formula, system, method, result
[Ti(C₇H₄O₃)(OH)₄]²⁻(aq), "octahedral, singlet, ligand bound by 1 carboxyl O and 1 phenolic O; ligand, in any protonation state: salicylate", B3LYP-D4/C-PCM with no outer waters, O-H bond length of the most positive H 0.968 Å; zero-point energy 385.7 kJ/mol; coordination number of Ti 6
aqueous [Zn(C₂H₂N₃)(C₂H₃N₃)(H₂O)₄]⁺ ion, "octahedral, singlet, ligand bound by 2 ring N, protonated at ring N; ligand, in any protonation state: 1,2,4-triazole", B3LYP-D4/C-PCM with no outer waters, O-H bond length of the most positive H 0.971 Å; zero-point energy 546.9 kJ/mol; coordination number of Zn 6
aqueous species Al(C₆H₁₅NO₃)(H₂O)₅³⁺, "octahedral, singlet, ligand bound by 1 alcohol O, protonated at alcohol O ×2 and amine N; ligand, in any protonation state: triethanolamine", B3LYP-D4/C-PCM with no outer waters, O-H bond length of the most positive H 0.972 Å; zero-point energy 933.1 kJ/mol; coordination number of Al 6
aqueous [FeBr₂(H₂O)₄]⁺ ion, "octahedral, S = 5/2", B3LYP-D4/C-PCM with no outer waters, O-H bond length of the most positive H 0.973 Å; zero-point energy 263.4 kJ/mol; coordination number of Fe 6
[Bi(C₂H₈N₂)(OH)(H₂O)₄]2+ (solvent: water), "distorted pentagonal bipyramidal, singlet, ligand bound by 2 amine N; ligand, in any protonation state: ethylenediamine", B3LYP-D4/C-PCM with no outer waters, O-H bond length of the most positive H 0.972 Å; zero-point energy 583.7 kJ/mol; coordination number of Bi 7
[CuI₂(H₂O)]⁻(aq), "distorted trigonal planar, singlet", B3LYP-D4/C-PCM with no outer waters, O-H bond length of the most positive H 0.971 Å; zero-point energy 64.1 kJ/mol; coordination number of Cu 3
aqueous [Mn(C₂O₄)(H₂O)₄]⁺ ion, "octahedral, quintet, ligand bound by 2 carboxyl O; ligand, in any protonation state: oxalate", B3LYP-D4/C-PCM with no outer waters, O-H bond length of the most positive H 0.974 Å; zero-point energy 327.6 kJ/mol; coordination number of Mn 6
[Pb(C₂H₃O₂)(OH)(H₂O)] in water, "roughly seesaw, singlet, ligand bound by 2 carboxyl O; ligand, in any protonation state: acetate", B3LYP-D4/C-PCM with no outer waters, O-H bond length of the most positive H 0.971 Å; zero-point energy 222.2 kJ/mol; coordination number of Pb 4
aqueous [Pt(C6H5N3)(OH)4(H2O)], "octahedral, singlet, ligand bound by 1 ring N, protonated at ring N; ligand, in any protonation state: benzotriazole", B3LYP-D4/C-PCM with no outer waters, O-H bond length of the most positive H 0.975 Å; zero-point energy 495.2 kJ/mol; coordination number of Pt 6
[Ce(C₇H₅O₂)(H₂O)₇]2+ (solvent: water), "capped square antiprismatic, doublet, ligand bound by 2 carboxyl O; ligand, in any protonation state: benzoate", B3LYP-D4/C-PCM with no outer waters, O-H bond length of the most positive H 0.971 Å; zero-point energy 709.3 kJ/mol; coordination number of Ce 9
[SnCl₂(H₂O)] in water, "trigonal pyramidal, S = 0", B3LYP-D4/C-PCM with no outer waters, O-H bond length of the most positive H 0.974 Å; zero-point energy 68.2 kJ/mol; coordination number of Sn 3
aqueous [Ca(HSO₄)(H₂O)₇]⁺ ion, "square antiprismatic, singlet, ligand bound by 1 sulfuryl O, protonated at sulfuryl O; ligand, in any protonation state: sulfate", B3LYP-D4/C-PCM with no outer waters, O-H bond length of the most positive H 0.971 Å; zero-point energy 513.6 kJ/mol; coordination number of Ca 8
aqueous species Ga(C₃H₄N₂)₃(H₂O)₃³⁺, "octahedral, singlet, ligand bound by 3 ring N, protonated at ring N ×3; ligand, in any protonation state: imidazole", B3LYP-D4/C-PCM with no outer waters, O-H bond length of the most positive H 0.973 Å; zero-point energy 782.1 kJ/mol; coordination number of Ga 6
[CuF(H₂O)₅]2+ (solvent: water), "geometry: octahedral, multiplicity: 3", B3LYP-D4/C-PCM with no outer waters, O-H bond length of the most positive H 0.976 Å; zero-point energy 338.4 kJ/mol; coordination number of Cu 6